* FeSc2Ga2O6N in P63mc, hexagonal: r2SCAN+U density 4.90 g/cm³, energy above competing phases 65 meV/atom
* Fe3C in R-3c: r2SCAN with spin-orbit coupling in second variation orbital moment of the most magnetic atom in r2SCAN 0.048 μB
* LiAgSn2F10·2H2O in P1, triclinic: hybrid DFT (HSE06) calculated least direct gap 4.46 eV, calculated band gap with spin-orbit coupling 4.28 eV
* Co2OBr2 in Fddd: r2SCAN+rVV10 largest atomic moment 2.41 μB, magnetisation 0.00 T, lead of parallel spins over the best other order -88 meV per magnetic atom
* Zn2Au2O3 in P2/c, monoclinic: DFT (r2SCAN) volume 13 Å³ per atom
* FeB3 in P21/m, double counting: fixed, bands: r2scan, kelvin: 600: r2SCAN+DMFT at 600 K with a fixed double counting, paramagnetic paramagnet's gap by DMFT 0.0 eV
* FeIrAl in C2/m, monoclinic: r2SCAN+rVV10 net magnetic moment 1.0 μB per atom
* LaCo2AlO5 in P4/n: r2SCAN+U largest atomic moment 2.45 μB, magnetisation 0.00 T, lead of parallel spins over the best other order -40 meV per magnetic atom